First-principles data

AlN(10-10) surface with each top-layer Al capped by one NH₂ and each top-layer N by one H, band of the Al-N stretch of NH2 bonded to Al (mixed with the motion of the slab's own bonds; rock of NH2 bonded to Al; 5 modes per cell) at the reacting site after the step N-H* + HfCl4 → N-HfCl3* + HCl, 0.9 nm² supercell by r2SCAN+rVV10 (remark: noisy force constants; the product may have lower forms) => harmonic wavenumber (intensity-weighted mean) 749 cm-1, harmonic wavenumber with D in place of H 695 cm-1
α-cristobalite SiO₂(101) slab bearing 4.9 single silanols (≡Si-OH) per square nanometer of surface, band of the Si-O stretch of O bonded to Hf and Si (mixed with the Hf-O stretch of O bonded to Hf and Si; one mode per cell) at the reacting site before the step O-HfBr3* + NH3 → O-HfBr2(NH2)* + HBr (earlier: HfBr4 binds at O-H and loses Br as HBr), 1.6 nm² supercell by PBEsol (remark: such values missed their lab check in r2SCAN+rVV10) => harmonic wavenumber 1003 cm-1
hydroxylated α-Al2O3(0001), with 15.3 bridging OH per nm², band of the symmetric Al-O stretch of OH bonded to two Al (one mode per cell) at the reacting site after the step O-H* + (O)2HfCl2* → (O)3HfCl* + HCl (earlier: HfCl4 binds at O-H and loses Cl as HCl, then the grafted group loses Cl as HCl to another O-H), 1.4 nm² cell by PBEsol (remark: such values missed their lab check in r2SCAN+rVV10; the product may have lower forms; less sure, as it couples to atoms that were held) => harmonic wavenumber 633 cm-1
rutile tin dioxide (space group P4₂/mnm), H interstitial next to substitutional Zn on the Sn site, charge -1, C1 symmetry, local vibrational mode: the 2nd highest of 2, a bend or wag of H across its bond to O by r²SCAN => harmonic wavenumber 1117 cm-1, harmonic wavenumber (D in place of the defect's H) 832 cm-1, harmonic wavenumber (¹⁸O in place of ¹⁶O at an O 0.98 Å from the defect's H) 1114 cm-1
β-Si₃N₄(0001) with 6.0 NH₂/nm² and 6.0 NH/nm², band of the N-H stretch of NH bonded to two Si (one mode per cell) at the reacting site after the step N-H* + B2H6 → N-B2H5* + H2, 1.5 nm² supercell by PBEsol (remark: such values missed their lab check in r2SCAN+rVV10; the product may have lower forms) => harmonic wavenumber 3395 cm-1
hexagonal La2O3 (space group P-3m1), N on O's site next to a vacancy of La, charge +2, at a 4-fold site of O, C1 symmetry, local vibrational mode: the 3rd highest of 3 by HSE06 at r2SCAN's lattice (remark: its lab check passed, but had no case like this) => harmonic wavenumber 853 cm-1
gallium arsenide (GaAs), substitutional Sn on the Ga site next to substitutional B on the Ga site, charge +1, Cs symmetry, local vibrational mode: the 3rd highest of 3 by PBEsol at r2SCAN's lattice => harmonic wavenumber (64-site cell, one k-point) 476 cm-1
gallium nitride (GaN), substitutional P on the N site next to substitutional As on the N site, charge 0, C1 symmetry, local vibrational mode: the highest of 3, mainly a stretch of Ga-P, in a phonon gap by r²SCAN (remark: its lab check passed, but had no case like this) => harmonic wavenumber 494 cm-1
(2×2)-O/Ir(111), 0.25 ML in fcc hollow sites, band of the bend of CH bonded to two C and Pt (mixed with the rock of CH3 bonded to Pt; the 6th highest in wavenumber of 6 such; 3 modes per cell) at the reacting site after the step Pt(MeCp)Me3 → C9H15Pt* + H* (Pt(MeCp)Me3 dissociates at a C-H bond of the ring's methyl), 1.0 nm² supercell by r2SCAN+rVV10 (remark: such values missed their lab check in r2SCAN+rVV10; the product may have lower forms) => harmonic wavenumber (intensity-weighted mean) 837 cm-1
4H-silicon carbide, substitutional vanadium on the Si site next to substitutional Mg on the Si site, 4H polytype, charge -1, Cs symmetry, local vibrational mode: the highest of 5, mostly of atoms other than the defect's Mg by PBEsol at r2SCAN's lattice (remark: the structure may be metastable in r2SCAN; may lie within the host's longitudinal optical band) => harmonic wavenumber 952 cm-1
clean Ru(0001) surface, band of the skeletal bend at CH bonded to two C, Pt and Ru (the lower in wavenumber of 2 such; one mode per cell) at the reacting site after the step Pt(MeCp)Me3 → C9H15Pt* + H* (Pt(MeCp)Me3 dissociates at a C-H bond of the ring's methyl), 1.0 nm² supercell by PBEsol (remark: such values missed their lab check in r2SCAN+rVV10; the product may have lower forms) => harmonic wavenumber 462 cm-1
2H-molybdenum disulfide, substitutional Re on the Mo site next to substitutional C on the S site, 2H polytype, at the measured lattice, charge 0, Cs symmetry, local vibrational mode: the highest of 3 by PBEsol => harmonic wavenumber 602 cm-1
clean Mo(110) surface, band of the C-O stretch of O bonded to C and two Mo (the higher in wavenumber of 2 such; one mode per cell) at the reacting site after the step W(CO)6 → W(CO)5* + CO*, 1.1 nm² supercell by r2SCAN+rVV10 (remark: such values missed their lab check in r2SCAN+rVV10; the product may have lower forms) => harmonic wavenumber 1371 cm-1
hafnon (hafnium silicate), Si antisite on the Hf site next to a Si antisite on the Hf site, charge +2, C1 symmetry, local vibrational mode: the 2nd highest of 4 found about its light atoms, in a phonon gap by HSE06 at r2SCAN's lattice (remark: its lab check passed, but had no case like this; further local modes may be missing) => harmonic wavenumber 755 cm-1
a-InGaZnO₄ (6.9 OH/nm²), band of the antisymmetric Si-C stretch of CH3 bonded to Si (mixed with the rock of CH3 bonded to Si; skeletal bend at Si bonded to two C, N and O; one mode per cell) at the reacting site before the step O-H* + O-SiMe2(NMe2)* → (O)2SiMe2* + HNMe2 (earlier: SiMe2(NMe2)2 binds at O-H and loses NMe2 as HNMe2), 1.2 nm² supercell by PBEsol (remark: such values missed their lab check in r2SCAN+rVV10; one small patch, and a learned potential made the glass) => harmonic wavenumber 780 cm-1
indium phosphide (InP), substitutional O on the P site next to substitutional O on the P site, charge +2, C2v symmetry, local vibrational mode: the highest of 6, shared by the defect's O and O by r²SCAN (remark: the structure may be metastable in r2SCAN) => harmonic wavenumber 418 cm-1, harmonic wavenumber (64-site cell, one k-point) 422 cm-1, harmonic wavenumber (¹⁸O in place of ¹⁶O at both of the defect's O) 395 cm-1
zinc-blende GaP (space group F-43m), O on P's site, charge +1, C3v symmetry, local vibrational mode: the highest of 2 found about its light atoms, 2-fold degenerate by HSE06 at r2SCAN's lattice (remark: may lie within the host's longitudinal optical band) => harmonic wavenumber (64-site cell, one k-point) 421 cm-1
H-terminated Si₀.₅Ge₀.₅(100)-(2×1) (one H per dimer atom), band of the antisymmetric deformation of CH3 bonded to N (the lower in wavenumber of 2 such; 2 modes per cell) at the reacting site after the step Si-H* + Hf(NEtMe)4 → Si-Hf(NEtMe)3* + HNEtMe, 1.2 nm² supercell by rev-vdW-DF2 (remark: one random arrangement of the alloy; the product may have lower forms) => harmonic wavenumber (intensity-weighted mean) 1391 cm-1
germanium (Ge), substitutional Sb next to substitutional C, at the measured lattice, charge +1, C3v symmetry, local vibrational mode: the highest of 2, 2-fold degenerate by PBEsol => harmonic wavenumber (64-site cell, one k-point) 523 cm-1
clean Ta(110) surface, band of the symmetric Ta-C stretch of CH bonded to two C and two Ta (the lower in wavenumber of 2 such; 2 modes per cell) at the reacting site after the step RuCp2 → Ru(C5H5)* + C5H5*, 1.2 nm² supercell by rev-vdW-DF2 (remark: such values missed their lab check in r2SCAN+rVV10; the product may have lower forms) => harmonic wavenumber (intensity-weighted mean) 317 cm-1
ZnS(110) (B3 structure) with a partially dissociated H₂S layer (1:1 with surface Zn, one-third present as SH + H), band of the Hf-Cl stretch of Cl bonded to Hf (mixed with the Zn-S stretch of SH bonded to Hf and Zn; one mode per cell) at the reacting site after the step S-H* + HfCl4 → S-HfCl3* + HCl, 1.2 nm² supercell by rev-vdW-DF2 (remark: the product may have lower forms) => harmonic wavenumber 308 cm-1
otherwise H-covered Si(001)-2×1, band of the scissor of BH2 bonded to two Si (one mode per cell) at the reacting site after the step BH3(g) → BH2* + H* (at neighbouring atoms of two dimers in one row (bare Si and bare Si)), 2.4 nm² cell by PBEsol (remark: the product may have lower forms) => harmonic wavenumber 1021 cm-1
fluorinated wurtzite ZnO(10-10), with 11.9 F per nm², band of the antisymmetric Zn-F stretch of F bonded to two Zn (mixed with the antisymmetric Zn-O stretch of O bonded to four Zn; antisymmetric Zn-F stretch of F bonded to three Zn; 9 modes per cell), 1.3 nm² supercell by r2SCAN+rVV10 (remark: such values missed their lab check in r2SCAN+rVV10) => harmonic wavenumber (intensity-weighted mean) 418 cm-1
clean Rh(111) surface, band of the in-plane vibration of H bonded to three Rh (8 modes per cell) at the reacting site after the step SiH3* → SiH2* + H* (earlier: SiH4 dissociates at its bond to H), 1.0 nm² supercell by PBEsol (remark: such values missed their lab check in r2SCAN+rVV10; two H had left the Si atom beforehand, which the equation doesn't show; the product may have lower forms) => harmonic wavenumber (intensity-weighted mean) 818 cm-1
cubic yttrium oxide (space group Ia-3), substitutional Si on the Y site next to substitutional F on the O site, charge 0, C1 symmetry, local vibrational mode: the highest of 3 by HSE06 at r2SCAN's lattice (remark: its lab check passed, but had no case like this) => harmonic wavenumber 764 cm-1
a-HfO₂ (6.7 OH/nm²), band of the Mo-O stretch of O bonded to Mo (one mode per cell) at the reacting site after the step O-H* + MoO2Cl2 → O-MoO2Cl* + HCl, 1.2 nm² supercell by PBEsol (remark: such values missed their lab check in r2SCAN+rVV10; one small patch, and a learned potential made the glass; the product may have lower forms) => harmonic wavenumber 1002 cm-1
2H-WSe2 (space group P63/mmc), P on Se's site, 2H polytype, at the measured lattice, charge 0, C3v symmetry, local vibrational mode: the 2nd highest of 2, mainly a stretch of W-P, degenerate by HSE06 => harmonic wavenumber 359 cm-1